We ran r²SCAN on the (001) surface of Sr13Al6Si8O (C2/m) (ending in half a plane of SrO over Si) and found that its surface energy σ is 0.82 J/m^2.

We ran r²SCAN+rVV10 on the (101) surface of Ga2SbAs (I-42d) (ending in half a plane of Ga over Sb) and found that its surface energy σ is 1.16 J/m^2.

We ran r²SCAN+rVV10 on the AgIn2SbTe2(1 1 6) surface (I-4m2) (AgIn2SbTe2 termination above AgIn2SbTe2) and found that its surface energy σ is 0.44 J/m^2.

We ran r²SCAN on the V5Sb4(3 1 0) surface (I4/m) (Sb termination above V, Sb and V) and found that its surface energy σ is 0.73 J/m^2.

When the Rb2AgAsS4(1 0 -1) surface (P-1) (Ag termination above Rb2S2) is calculated with r²SCAN+rVV10, the surface energy σ is 0.26 J/m^2.

We ran r²SCAN on the Ca2Ir2In(0 0 1) surface (Immm) (Ca termination above Ir2In) and found that its surface energy σ is 0.91 J/m^2.

We ran r²SCAN+rVV10 on the La3CuSnSe7(10-10) surface (P6_3) (a half layer of Cu termination above Se) and found that its surface energy σ is 0.76 J/m^2.

When the (001) surface of SrCa2SnTe4 (P2/m) (ending in half a plane of SrSn over 2 Te) is calculated with r²SCAN+rVV10, the surface energy σ is 0.67 J/m^2.

We ran r²SCAN on the RhSn2(1 1 0) surface (I4/mcm) (a half layer of Sn termination above Sn) and found that its surface energy σ is 0.82 J/m^2.

We ran r²SCAN on the La2W2Si2C(0 0 1) surface (C2/m) (LaSi termination above W) and found that its surface energy σ is 1.12 J/m^2.

When the Ru4Al3B2(2 1 0) surface (P4/mmm) (a half layer of Al termination above Ru) is calculated with r²SCAN, the surface energy σ is 2.56 J/m^2.

When the Ti3P-type Nb3Si(1 1 0) surface (P4_2/n) (Nb termination above Nb, Nb and Si) is calculated with r²SCAN, the surface energy σ is 2.19 J/m^2.

We ran r²SCAN+U on the Mg4MnO5(3 1 -2) surface (C2/m) (Mg4MnO5 termination above Mg4MnO5) and found that its surface energy σ is 1.00 J/m^2.

When the YCuZn(0 1 0) surface (C2/m) (YCuZn termination above YCuZn) is calculated with r²SCAN, the surface energy σ is 1.41 J/m^2.

When the CrSnO4(1 0 0) surface (Cmmm) (O termination above CrSnO2) is calculated with r²SCAN, the surface energy σ is 1.25 J/m^2.

We ran r²SCAN+rVV10 on the (1 0 -1) surface of Sb2Te3 (antimony telluride) (C2/m) (Te termination above Sb) and found that its surface energy σ is 0.23 J/m^2.